{"formula": "ordered Sn0.5Si0.5O2", "sg": "Cmmm, #65", "xc": "GGA-PBEsol", "bulk elastic modulus [GPa]": 242}
{"formula": "Ag2 Au1 In1", "sg": "P-3m1, #164", "xc": "GGA-PBEsol", "bulk elastic modulus [GPa]": 103}
{"formula": "antifluorite Li2S", "case": "biaxial ε∥ = -1.2%, (111) plane", "experiment": "unstrained Li2S (Fm-3m): bulk modulus = 52 GPa", "xc": "GGA-PBEsol", "bulk elastic modulus [GPa]": 45}
{"formula": "Cd1 S1", "sg": "P63mc, #186", "experiment": "Cd1 S1 (wurtzite, P63mc): bulk modulus = 62 GPa (298 K)", "xc": "PET-OMAD-S (machine-learned potential)", "bulk elastic modulus [GPa]": 60}
{"formula": "AuCu3-type LaTl3", "xc": "PET-OMAD-S (machine-learned potential)", "bulk elastic modulus [GPa]": 48}
{"formula": "Cu1 Ti1", "sg": "Pmma, #51", "xc": "GGA-PBEsol", "bulk elastic modulus [GPa]": 141}
{"formula": "Pb2CdSTe2", "sg": "P-3m1", "xc": "LDA", "bulk elastic modulus [GPa]": 58}
{"formula": "γ-CuI", "sg": "F-43m, #216", "experiment": "bulk modulus = 35.5 GPa", "xc": "GGA-PBE", "bulk elastic modulus [GPa]": 38}
{"formula": "B1 TlCl", "experiment": "TlCl (cubic, Pm-3m): bulk modulus = 23.6 GPa (single crystal, 293 K, from single-crystal elastic constants)", "xc": "GGA-PBE", "bulk elastic modulus [GPa]": 18}
{"formula": "cubic SrCl2", "case": "pressurized to 0.5 GPa", "experiment": "SrCl2 (Fm-3m) at ambient pressure: bulk modulus = 36.2 GPa", "xc": "PET-OMAD-S (machine-learned potential)", "bulk elastic modulus [GPa]": 38}
{"formula": "δ′-LiAl3", "xc": "GGA-PBEsol", "bulk elastic modulus [GPa]": 67}
{"formula": "C1 Hf1 N2 Nb2", "sg": "P-3m1, #164", "xc": "GGA-PBEsol", "bulk elastic modulus [GPa]": 298}